Q: What does LDA+U give for a 2D sheet of CuAsO2 (space group P-1, no. 2) (3 ML)?
A: The E_vac − E_VBM is 5.19 eV.

Q: What does PBEsol give for the (11-20) SrRuOsO6 surface (space group P312, no. 149) (10.5 Å slab)?
A: The E_vac − E_VBM is 4.74 eV.

Q: What does HSE06 give for the (1 1 0) Cs2Ga2As2O surface (space group C2/m, no. 12) (7.6 Å slab)?
A: The E_vac − E_VBM is 3.26 eV.

Task: estimate the HSE06 result for the neutral point defect V_Ge in a sheet of GeS (32 atoms/cell) (remark: doubtful).
Answer: E_vac − E_VBM 6.36 eV